Q: What does HSE06 give for substitutional scandium on the aluminum site (Sc(Al)) in wurtzite AlN in P6_3mc (μ_i = μ_i(pure element) for every species) (remark: a hybrid suits this metal reservoir poorly; not checked against measurements)?
A: The ΔH_f (E_F = E_VBM + E_g/2) is 0.04 eV, the thermodynamically stable charge state at E_F = E_VBM + E_g/2 is 0.00 e and the formation energy in the 0 charge state with the Fermi level at the valence band maximum is 0.04 eV.

Q: What does ωB97M-V/SMD//B3LYP-D4 give for the aqueous oxidation of the Si-C bond of Si(OSiH3)3-CH3 (a cluster model of a low-k organosilicate) by peracetic acid (3 extra explicit H2O, [etchant] = 1 M, multistep oxidation pathway) (remark: this method missed its lab check)?
A: The electronic energy of the reactant complex relative to the isolated reactants is -39.1 kJ mol⁻¹, the electronic energy change from the isolated reactants to the first TS (silicon–oxygen bond formation and 3 hydrogen transfers) is 26.9 kJ mol⁻¹, the relative electronic energy of the adduct intermediate (separated reactants set to zero) is 21.5 kJ mol⁻¹ and the product complex (PC) electronic energy relative to infinitely separated reactants is -385.4 kJ mol⁻¹.

Q: What does BEEF-vdW on rev-vdW-DF2 geometries give for an ordered monolayer of the phosphonic acid C10H6F17O3P (R-PO(OH)2 → RPO3* + H2, R = 1H,1H,2H,2H-perfluorodecyl) on clean Cu(100) (areal density 3.16 nm⁻², 1-molecule supercell) (remark: not checked against measurements)?
A: The grafting energy per molecule from the vapour onto the ungrafted surface (favourable when negative) is -1.68 eV and the work function of the bare surface is 4.73 eV.

Q: What does LDA give for lutetium and tantalum co-doped tetragonal-phase HfO2 (P42/nmc), at 3.12% and 3.12% of cation sites, respectively (fully relaxed, single Hf30LuTaO64 SQS) (remark: not checked against measurements)?
A: The calculated bandgap energy (counting any defect levels) is 3.7 eV.

Task: estimate the r²SCAN-D4//ωB97X-D3(BJ) result for the reaction MoO2F2(g) + Si2H6(g) → MoO2(SiH3)F(g) + SiH3F(g) (remark: not checked against measurements; a species has a lower, rearranged form).
Answer: ΔH_r(T = 298 K) 2.4 kJ mol⁻¹

Q: What does r²SCAN on HSE06 geometries give for the hydrogen-gallium pair (H(i)–Ga(Si)) in quartz (SiO2) in P3_221 (charge -1, spin 1/2, about C1 symmetry, nucleus: O with 1 Si at 1.59 Å, 1 H at 1.66 Å and 1 Ga at 1.93 Å, 1.93 Å from the atom with the most spin) (remark: this charge is never the stable one; in a test radical the isotropic part was over 25% off the all-electron value)?
A: The isotropic part of the ¹⁷O hyperfine tensor is -77.3 MHz and the b(¹⁷O) in A∥ = a + 2b is -12.9 MHz.

Task: estimate the rev-vdW-DF2 result for MoO2F* dissociation to MoO2* + F* on C/Mo(110) with 7.1 C atoms/nm² (surface cell area 1.12 nm²) (remark: this method puts whole depositions too far uphill; the surface itself rearranges; the layer rearranges into a higher form than its reference, and a lower one may exist; the layer has a lower arrangement that the search missed; the search may have missed a lower arrangement of the layer; may include a further rebuilding of the surface).
Answer: ΔE_rxn (species adsorbed separately) -0.90 eV

Task: estimate the r²SCAN on HSE06 geometries result for C on O's site next to N on O's site in alpha-Al2O3 in R-3c (charge 0, spin 1/2, about C1 symmetry, nucleus: O with 3 Al at 1.79 to 1.86 Å, 2.56 Å from the atom with the most spin) (remark: in a test radical the isotropic part was over 25% off the all-electron value).
Answer: isotropic part of the ¹⁷O hyperfine tensor -17.6 MHz and b(¹⁷O) in A∥ = a + 2b -7.10 MHz

Q: What does r²SCAN with semicore states give for an O atom (bonded to 1 In, 1 Ga and 1 Zn at 1.81 to 2.08 Å) in a-In–Ga–Zn–O with cation ratio In:Ga:Zn = 1:2:1 (undefected host, quenched structure no. 1) (remark: such values missed their lab check; a learned potential made the glass)?
A: The ¹⁷O quadrupole coupling C_Q (eQV_zz/h) is 4.97 MHz.

Task: estimate the r²SCAN on r²SCAN+rVV10 geometries result for intact adsorbed MoOCl4 on bare (110) face of NiAl (at a coverage of 1.08/nm²) (remark: may be in another magnetic state; at best metastable, as a reacted form is lower).
Answer: work function with the adsorbate present 5.64 eV

Q: What does r²SCAN+rVV10 give for an isolated slab with 8 metal-atom layers built from bulk ferroelectric Pca21 HfO2 in the (011) orientation (P ∥ c, 1 H2O(ads) per face and 1 H⁺ transferred (+ face → − face) per 37 Å² cell) (remark: not checked against measurements)?
A: The effective coordination number in cation layer 1, counted from the positively polarized surface is 5.6, the effective coordination number in cation layer 2, counted from the positively polarized surface is 6.5, the effective coordination number in cation layer 3, counted from the positively polarized surface is 6.8, the effective coordination number in cation layer 4, counted from the positively polarized surface is 6.7, the effective coordination number in cation layer 5, counted from the positively polarized surface is 6.8 and the effective coordination number in cation layer 6, counted from the positively polarized surface is 6.7.

Q: What does rev-vdW-DF2 give for CH3C(C)CCH on the (0001) surface of ruthenium?
A: The d_min(C–Ru), adsorbate C to surface Ru is 2.01 Å, the longest carbon-carbon bond length in the adsorbate is 1.50 Å and the d_max(C-H) within the adsorbate is 1.10 Å.

Q: What does r²SCAN ΔSCF on r²SCAN+rVV10 geometries give for a C atom (in C10H9Ru; bonded to H, 2 C and Ru; one of 9 alike) of the adsorbed product of the step RuCp2 → C10H9Ru* + H* (RuCp2 dissociates at a C-H bond of a ring) on clean Pt(111) (at a coverage of 0.94/nm²) (remark: not checked against measurements; the program warned about the relaxation's electronic state; the product may have lower forms)?
A: The initial-state part of the C 1s shift (relative to C bonded to H, 2 C and Ru in gaseous RuCp2, after adding the adsorbate-free surface's work function) is 2.44 eV.

Q: What does RPBE ΔSCF on r²SCAN+rVV10 geometries give for a Zr atom (in Cl3Zr; bonded to 3 Cl, and to 4 Si and 3 Co of the surface) of reacted ZrCl4 (split into Cl3Zr (on Co and Si) and Cl (on Co and Si)) on bare CoSi2(111) slab whose topmost trilayer is Si–Co–Si (at a coverage of 0.91/nm²) (remark: its lab check passed, but had no case like this; its calibration, in a metal, may not carry over; other products may be lower; less sure for a transition metal in a compound)?
A: The E_B(Zr 3d5/2) (E_F = 0, calibrated to one experimental line) is 180.12 eV.

Task: estimate the r²SCAN+rVV10 result for the ligand transfer Cl* + Zn(C2H5)2 → C2H5* + ZnCl(C2H5), which hands C2H5 to a top Ni atom (originally bonded to 5 Cl) on NiCl2 surface with (10-14) orientation (1.44 nm² surface cell) (remark: its electronic state is in doubt; the saddle may be that of another motion).
Answer: r(C-Ni) at the TS, bond formed 1.95 Å, r(Zn-Cl) at the TS, bond formed 2.11 Å, zinc-carbon distance in the transition-state geometry, for the bond that breaks 5.17 Å, Cl-Ni interatomic distance at the saddle point, shorter of two bonds the reaction breaks 3.63 Å, Cl-Ni interatomic distance at the saddle point, longer of two bonds the reaction breaks 4.48 Å and lower bound on the imaginary frequency of the first-order saddle point 26 1/cm

Q: What does LAK on r²SCAN geometries give for an O atom (bonded to 4 Zn; 3.36 Å from the defect) at interstitial H (charge -1; as H on metal; nearest metals Zn at 1.7 Å, Zn at 1.8 Å, Zn at 2.4 Å, Zn at 2.6 Å and Zn at 2.6 Å) in a-In–Ga–Zn–O with cation ratio In:Ga:Zn = 1:1:4 (remark: such values missed their lab check; a learned potential made the glass; usually not the lowest form at this charge)?
A: The ¹⁷O quadrupole coupling C_Q (eQV_zz/h) is -2.43 MHz.